## gaseous WF4(NEtMe), name: (ethylmethylamido)tetrafluorotungsten
ωB97M-V//ωB97X-D3(BJ) results
remark: not checked against measurements
adiabatic ionisation potential (AIP): 7.80 eV

## gaseous SeHI, name: hydridoiodoselenium
CCSD(T)//ωB97X-D3(BJ) results
remark: not checked against measurements
IP_vert: 8.91 eV
adiabatic ionisation potential (AIP): 8.93 eV
electron affinity (adiabatic): 1.86 eV

## indium zinc oxide (amorphous, 1 In per 5 Zn), O atom (bonded to 1 In and 3 Zn; 3.51 Å from the defect) at an O vacancy (charge +2; the missing O was bonded to 3 In; nearest metals In at 2.1 Å, In at 2.3 Å, In at 2.9 Å, Zn at 2.9 Å and Zn at 3.1 Å)
DFT (r2SCAN) results
remark: not checked against measurements; a learned potential made the glass; includes a lasting rearrangement of the glass; without the cell's charged background, about 0.2 eV higher per unit of positive charge; with the core hole its sign may differ
O 1s XPS binding energy shift (initial-state approximation) referenced to the mean of all O sites in the defect-free film: -0.25 eV
defect-induced initial-state shift in the O 1s binding energy of the same atom: -0.40 eV

## the gas-phase reaction Cr(CO)5(SMe2) → Cr(CO)5 + Me2S
a collision-limit estimate on ωB97M(2)//PBE0-D3(BJ) results
remark: not checked against measurements
log10 of the upper limit to the high-pressure-limit rate constant (s⁻¹) at 200 °C: 1.1
log10 of the upper limit to the high-pressure-limit rate constant (s⁻¹) at 300 °C: 4.2
log10 of the upper limit to the high-pressure-limit rate constant (s⁻¹) at 400 °C: 6.4

## heterostructure of monolayer PtS2 on polar monolayer α-In2Se3, 30°-twisted 2×2-on-√3×√3 heterostructure, misfit strain in the polar layer, its octahedral side in contact, its dipole directed away from PtS2
rev-vdW-DF2 results
remark: not checked against measurements
valence band edge E_v relative to the vacuum above the top surface: -6.360 eV
E_CBM − E_vac (top side): -5.776 eV

## the aqueous oxidation of the Si-Si bond of SiH2(OH)-SiH2SiH3 (a cluster model of silicon) by HO2⁻, 3 further explicit waters, etchant at 1 mol/L, multistep oxidation
LC-ωPBE-D3(BJ)/SMD//B3LYP-D4 results
remark: this method missed its lab check
activation free energy at 25 °C (largest rise from the reactants or any earlier minimum): 44.4 kJ/mol
lg(k/s⁻¹) per bond from Eyring theory at 25 °C and c(etchant) = 1 mol/L: 5.0

## amorphous MoO3 with 4.1 OH/nm² (model of the native oxide on Mo), reaction O-H* + Ru(tmm)(CO)3 → O-Ru(CO)3(tmm·H)* (Ru(tmm)(CO)3 = tricarbonyl(trimethylenemethane)ruthenium) at a full inhibitor layer of 3-hexyne (bound by hexyne + H* → C6H11*; 2.7 per nm²), A = 1.46 nm², P = 10 Pa
transition-state theory on rev-vdW-DF2//r2SCAN+rVV10 results
remark: not checked against measurements; a structure isn't fully relaxed; from a constrained structure, not a true saddle; one patch of a glass that a learned potential made; the product can fall back, so it assumes a further step that takes 1 s; with estimated vibrations
log₁₀ of the net reaction rate per surface site (s⁻¹) at 150 °C, side reactions ignored: -21.9
log₁₀ of the net reaction rate per surface site (s⁻¹) at 250 °C, side reactions ignored: -20.2
log₁₀ of the net reaction rate per surface site (s⁻¹) at 350 °C, side reactions ignored: -19.1

## single Mo adatom on α-cristobalite SiO2(101) with 4.9 Cl per nm², no chemical reaction with the support
DFT (PBEsol) results
remark: the same calculation in r2SCAN+rVV10 missed its lab check; rests on an intact structure that is metastable against reacting with the surface
energy released on adsorbing a free atom from vacuum (positive if exothermic): 0.11 eV

## substrate-free Hf0.5Zr0.5O2 film with a thickness of 6 cation layers, cut parallel to the (001) plane of the polar Pca21 crystal, alternating hafnium and zirconium planes, polar c axis, oxygen replaced with chlorine in a 1:2 ratio, 1 O replaced for every 26 Å² of each face, faces designated by the polarization as cut
one-shot HSE06 on r2SCAN+rVV10 orbitals and geometries results
remark: not checked against measurements; the film left that phase as it relaxed, and what it became depends on the search; the k-mesh can miss a band edge
ionization potential E_vac − E_VBM at the positively polarized surface: 8.21 eV
VBM depth below the vacuum level of the negative polar face: 8.29 eV
P+ surface electron affinity: 3.81 eV
electron affinity (EA) on the face with negative polarisation charge: 3.88 eV
theoretical E_gap (counting any surface states): 4.41 eV

## hydroxylated m-HfO2(001) (7.6 bridging OH/nm²) after adsorption of 1.9 HF/nm², lateral cell area of 1.05 nm²
r2SCAN+rVV10 results
mean QTAIM (Bader) atomic charge in the starting surface, surface O subsequently bonded to 1 added H: -1.28 e
post-modification mean Bader charge of surface O bound to 1 added H: -1.28 e
initial mean bond distance to back-bonded Hf neighbours, intact bonds, for surface O that takes up 1 added H: 1.985 angstrom
post-modification average O–Hf back-bond distance (unbroken bonds) at surface O sites with 1 added H: 2.148 angstrom

## oxidative attack of peracetic acid on the Si–Ge bond of SiH2(OH)–Ge(SiH3)3 (a cluster mimicking SiGe) in aqueous medium, extra explicit H2O: 3, etchant: 1 M, path: alternative to the lowest found, mechanism: one-step oxidation
ωB97M-V/SMD//B3LYP-D4 results
remark: this method missed its lab check; ωB97M-V's barriers for Ge and SiGe are far above those from measured etch rates
activation free energy at 25 °C (largest rise from the reactants or any earlier minimum): 109.7 kJ/mol

## ion-pair production in the gas phase (e + CH3Cl → CH2Cl⁺ + H⁻ + e)
PBE0-D3(BJ)//ωB97X-D3(BJ) results
remark: not checked against measurements
thermodynamic threshold energy at 0 K: 12.32 eV

## amorphous-phase In2O3, O atom (bonded to 3 In; 2.22 Å from the defect) at interstitial H (charge +1; as a hydroxyl; nearest metals In at 2.6 Å, In at 2.8 Å, In at 2.9 Å, In at 3.2 Å and In at 3.3 Å)
DFT (r2SCAN) results
remark: such values missed their lab check; a learned potential made the glass
¹⁷O NMR quadrupolar coupling parameter C_Q: 4.04 MHz
EFG asymmetry parameter η: 0.32

## (0001) surface of β-Si3N4 bearing 6.0 NH2 and 6.0 NH per square nanometer, band of the N-H stretch of weakly hydrogen-bonded NH bonded to two Si (one mode per cell) at the reacting site after the step N-H* + SiH3(NiPr2) → N-SiH3* + HNiPr2, lateral cell size 1.5 nm²
DFT (PBEsol) results
remark: not checked against measurements; the product may have lower forms; rough, from few k-points
IR intensity per cell summed over both in-plane directions: 180 km/mol

## monoclinic ZrO2 [P21/c], N on O's site, threefold O site, charge -1
DFT (PBEsol) results
on-site force constant of N along the softest direction: 4.2 eV/Å²
on-site IFC of N (intermediate axis): 17.1 eV/Å²
on-site spring constant k_max of nitrogen in the direction of greatest stiffness: 31.9 eV/Å²

## interstitial H near the interface of HfO2/SiO2 on Si(110), 2.7 Å into the amorphous SiO2 from interface 3, the second interface of SiO2 with HfO2, bonded to 1 O at charge +1, bonded to 1 Hf at charge -1
HISS results
remark: one site in one model; a metastable level in HSE06; its depth differs with its charge; the same calculation in HSE06 missed its lab check
defect level (0/-1) above E_V of silicon: 0.19 eV

## gas-phase reaction SnF4(thf) → SnF4 + THF, thf: tetrahydrofuran
PBE0-D3(BJ) results
reactant Sn-O distance to the leaving group: 2.203 angstrom
total WMBO to the leaving ligand: 0.32
inverse compliance constant of the breaking bond: 99 N/m
q_Bader(LG), reactant (LG = leaving group): 0.12 e
electronic dissociation energy to unrelaxed fragments: 142 kJ/mol

## otherwise H-covered Si(001)-(2×1) with SB steps (rebonded), reaction NH3(g) → NH2* + H* (dissociative adsorption) at two neighbouring rebonded atoms at a step's foot (bare Si and bare Si), 4.73 nm² slab cell
r2SCAN+rVV10 results
ZPE contribution to the surface reaction barrier E_a, referenced to the adsorbed reactant: -0.18 eV
difference in zero-point energy between the transition state and the separated reactants: -0.04 eV
change in the pre-reaction adsorption energy on including ZPE: 0.13 eV
zero-point correction to ΔE_rxn, from the separated reactants to the product: -0.01 eV

## first intermediate species in the mechanism by which HF2⁻ splits the Zr–O linkage of Zr(OH)3–OZr(OH)3 (a molecular cluster model of ZrO2) in water, 3 further explicit waters, etchant at 1 mol/L, a path on which the metal first binds the new group; at this point: with the bond whole and a new group other than water on the metal
B3LYP-D4/C-PCM results
Zr–O distance to the leaving group: 2.017 angstrom
interatomic distance between Zr and F in the new bond: 2.030 angstrom
bond angle between the newly attached and departing groups: 98 degrees

## orthorhombic Hf0.5Zr0.5O2(100) on amorphous SiO2, O atom (bonded to 2 Hf at 2.02 to 2.37 Å and 1 Zr at 2.05 Å; 4.2 Å from the defect's centre; 2.9 Å into the orthorhombic Hf0.5Zr0.5O2 from the interface) at interstitial H (charge -1; 4.1 Å into the orthorhombic Hf0.5Zr0.5O2 from the interface) in a stack
hybrid DFT (HSE06) results
remark: one small model of the interface; the alloy is an ordered stand-in
oxygen partial atomic charge (IAO scheme, ground state): -0.77 e

## one He atom on free-standing monolayer 1H-MoS2 with one Mo vacancy
RPBE-D3(0) on r2SCAN+rVV10 geometries results
remark: r2SCAN+rVV10 missed its lab check on the few such cases measured; partly strain, at r2SCAN+rVV10's lattice constant
energy of the penetration transition state with respect to the free gas: 1.52 eV
permeation barrier height E(TS) − E(physisorbed): 1.54 eV
height of the highest peak of the crossing energy profile above the well within the opening: 0.75 eV

## Mo(110) with half a monolayer of O adsorbed at three-fold hollows in a (2×1) pattern, Ru atom (in C6H8Ru; bonded to 4 C, and to O and 3 Mo of the surface) of reacted (benzene)(1,3-cyclohexadiene)ruthenium (split into C6H8Ru (on Mo and O) and C6H6 (with no bond to the surface)), surface coverage 0.89 nm⁻²
RPBE ΔSCF on r2SCAN+rVV10 geometries results
remark: its lab check passed, but had no case like this; its calibration, in a metal, may not carry over; other products may be lower; less sure for a transition metal in a compound
Ru 3d5/2 binding energy (referenced to the Fermi level, calibrated to one measured line): 279.62 eV

## CrB-type calcium monosilicide
RPBE + Boltzmann transport results
remark: the same calculation in r2SCAN missed its lab check
electrical resistivity due to phonon scattering at 295 K, current along a: 39.6 μΩ-cm
phonon-limited electrical resistivity along b at 295 K: 63.3 μΩ-cm
phonon-limited electrical resistivity along c at 295 K: 23.6 μΩ-cm
average electrical resistivity over crystal directions at 295 K, phonon scattering only: 36.0 μΩ-cm

## SiO2/4H-SiC stack with (0001) and (000-1) interfaces, O atom (bonded to 2 Si at 1.61 to 1.62 Å with an angle of 165°; 2.9 Å from the defect's centre; 2.5 Å into the amorphous SiO2 from the interface at the Si face (0001) of 4H-SiC) at a Si dangling bond (backed by three C) with added F (charge 0; 0.1 Å into the 4H-SiC from the interface at the Si face (0001) of 4H-SiC) in a stack
PBEsol ΔSCF on HSE06 geometries results
remark: atoms' shifts narrowly missed their lab check; one small model of the interface
O 1s CLS vs. the same atom with the defect absent: -0.17 eV
initial-state part of the defect-induced O 1s BE shift (same atom, with vs. without the defect): -0.27 eV
O 1s chemical shift due to final-state effects, relative to the same atom in the defect-free system: 0.10 eV

## reaction CH3CH* → CH2CH* + H* on Si-terminated ZrSi2(021) (axes c < a < b)
rev-vdW-DF2 results
remark: this method missed its lab check
E_TS − E_IS, with the adsorbed reactant as initial state: 0.48 eV

## gas-phase reaction Nb2(CH3O)10 → 2 Nb(CH3O)5
optB88-vdW//PBE0-D3(BJ) results
remark: not checked against measurements
ΔH_d at 298 K (dissociation): 140.7 kJ/mol

## gas-phase oxidative addition RhCp(CO) + H2O → RhHCp(OH)(CO)
r2SCAN-D4//ωB97X-D3(BJ) results
remark: the same calculation in ωB97M-V missed its lab check on transition metals' reaction enthalpies
Δ_rH(298 K): -67.7 kJ/mol

## Si_Ta defect at a depth of 0.6 Å in N-terminated ε-TaN(10-11)
RPBE on rescaled rev-vdW-DF2 geometries results
remark: the same calculation in rev-vdW-DF2 missed its lab check on pure metals
substitution energy E_sub (Si on the Ta site, elemental solid reference states): 1.23 eV

## bare TiN(100), Sn atom (in C6H18N3Sn; bonded to 3 N, and to Ti of the surface) of reacted Sn(NMe2)4 (split into C6H18N3Sn (on Ti) and C2H6N (on Ti)), coverage 0.86 per nm²
RPBE ΔSCF on r2SCAN+rVV10 geometries results
remark: its lab check passed, but had no case like this; its calibration, in a metal, may not carry over; other products may be lower
Sn 3d5/2 binding energy (referenced to the Fermi level, calibrated to one measured line): 486.14 eV

## layer of adsorbed C atoms on Si/Ti-terminated C54 TiSi2(131) (lattice parameters a < b < c), simulation cell of 1.11 nm² in the surface plane
optB88-vdW//rev-vdW-DF2 results
remark: not checked against measurements; the surface itself rearranges; may be far too high, as forms that rebuild the surface were set aside
ΔE_f per adsorbate at 10.0 nm^-2 vs. CH4(g) and H2(g), mean: 1.84 eV

## adsorbed iridium cluster of 5 atoms on single-layer WS2, lowest-energy structure found, unreacted with the surface
DFT (PBEsol) results
remark: the same calculation in r2SCAN+rVV10 missed its lab check; rests on an intact structure that is metastable against reacting with the surface
splitting energy into 3-atom + 2-atom adsorbed clusters: 4.21 eV

## the aqueous reaction H3PO4 + SiH2(OH)(OSiH3) → P(O)(OH)2(OSiH2OH) + SiH3(OH), undissociated molecules at 1 mol/L in pure water, no explicit solvent
PBE0-D3(BJ)/SMD//B3LYP-D4 results
remark: checked against only a few measurements
Gibbs free energy of reaction at 25 °C: 10.6 kJ/mol